Compound	Case	Method	Electron affinity [eV]
huntite-type B₄Ga₃O₁₂Y (11-23) surface	O-terminated, with 2 O and B beneath, from the bulk band edges	DFT (r2SCAN)	1.95